Simulation summary

* Mn2FeAl (F-43m), neutral Mn-on-Fe antisite, 32-atom cell: DFT (r2SCAN) mean radial shift ⟨Δr⟩ of the defect's first neighbours (negative if inward) 0.053 Å, max. displacement of host atoms 0.061 Å
* Sc6PAs5 (C2/m), (010) surface, 11.4 Å film: SG4 work function 4.05 eV
* (0001)-oriented Pt6Ga8Ge surface (R-3), thickness t = 10.5 Å: hybrid DFT (HSE06) (remark: doubtful) density of states within about 0.2 eV of the Fermi energy 0.183 states/eV per atom
* LiCdTi2Al2Ga2 (Fmm2): HISS calculated band gap 0.00 eV
* Fe2C (Pbcm): DFT (r2SCAN) magnetic moment 1.27 Bohr magnetons per atom [measured: Fe2C (ε): saturation moment per atom 1.15 μB]
* Hf3PtCu2Zn3 (P-62m), (10-10) surface, 11.8 Å film: r2SCAN+SOC work function 3.91 eV
* Co3NiSi2 (Pmn21), Ir-for-Co substitution (Ir_Co) (site 2 of 3), 1/12 substitution: PBEsol+DMFT maximum dynamically screened moment of a d shell in the paramagnetic state 0.380 μB, largest unscreened (instantaneous) d-shell local moment 1.420 μB
* HfZrSbAs (P63mc), Nb-for-Zr substitution (Nb_Zr), 1/8 substitution: r2SCAN+SOC (remark: doubtful: it includes the strain energy of another functional's geometry) ΔE_sub 1.58 eV
* Ge2Sb4STe7 (Cm), neutral Te monovacancy (V_Te) (site 2 of 7), 42-site supercell: hybrid DFT (HSE06) calculated E_gap (HOMO-LUMO) 0.000 eV
* (11-20)-oriented YScCSe surface (P63mc), thickness t = 9.0 Å: DFT (r2SCAN) mean distance to the closest neighbouring atom 2.358 Å, film thickness t from the outermost nuclear positions 8.323 Å, minimum nearest-neighbour distance 2.143 Å
* (010)-oriented SnSi6C surface (Cm), thickness t = 3.6 Å: DFT-LDA valence band maximum below the vacuum level 4.93 eV
* CaNbBi2O8 (Cmmm): DFT (r2SCAN) lattice parameter a 6.919 Å, b 7.103 Å, c-axis length 6.763 Å, density ρ 6.783 g/cm^3, mean distance to the closest neighbouring atom 2.067 Å, minimum nearest-neighbour distance 1.962 Å
* (001)-oriented Tl2RuCl2Br4 surface (C2/m), thickness t = 17.5 Å: DFT (r2SCAN) conduction band minimum below the vacuum level 5.76 eV
* Ca5As4P4 (C2/m), Sn-for-As substitution (Sn_As), 1/8 substitution: DFT (r2SCAN) (remark: doubtful: the moment doesn't fit the electron count, so bands are partly filled on this k-mesh) total spin magnetic moment of the cell 0.778 μB, largest local spin magnetic moment μ_spin 0.149 μB
* (001)-oriented terbium dodecaboride surface (Fm-3m), thickness t = 7.4 Å: DFT (r2SCAN) magnetic moment 0.56 Bohr magnetons per atom
* ordered Sn0.5Ge6.5C (Cm): mBEEF density of states within about 0.4 eV of the Fermi energy 0.092 states/eV per atom
* ScTiIrNi (F-43m): rev-vdW-DF2 density of states within about 0.2 eV of the Fermi energy 0.892 states/eV per atom, average Fermi velocity 3.271 10⁵ m/s
* TaW2MoP4 (P3m1), Zr-for-W substitution (Zr_W) (site 1 of 2), 1/8 substitution: DFT (r2SCAN) lattice parameter a 3.269 Å, c-axis length 12.95 Å, average distance from the impurity site to the 6 nearest atoms 2.541 Å, volume change per atom 1.473 %
* (100)-oriented SrPdAuSi2 surface (I-4m2), thickness t = 8.7 Å: HISS (remark: doubtful: it includes the strain energy of another functional's geometry) surface energy σ 1.02 J m-2
* (11-20)-oriented CaTiSb2 surface (R3m), thickness t = 8.1 Å: DFT (r2SCAN) mean distance to the closest neighbouring atom 2.793 Å, film thickness t from the outermost nuclear positions 6.674 Å, minimum nearest-neighbour distance 2.644 Å
* GeSi2 (I41/amd), neutral H at an interstitial site (H_i), germanium-rich, 30 atoms/cell: DFT (r2SCAN) formation energy 1.71 eV
* NbSn2S6 (P-31m), sheet, 1 layer: mBEEF (remark: doubtful: it includes the strain energy of another functional's geometry) formation energy per atom -0.57 eV/atom
* (001)-oriented LaRhSi2 surface (Cmcm), thickness t = 6.3 Å: SOGGA calculated band gap 0.00 eV [measured: bulk LaRhSi2 (oC16 (CeNiSi2 type), Cmcm): band gap 0 eV (a metal, no gap)]
* Be2Si2P3As (C2), Ge substituting for Si, 1 in 16: r2SCAN+SOC (remark: doubtful: it includes the strain energy of another functional's geometry) ΔE_sub 0.40 eV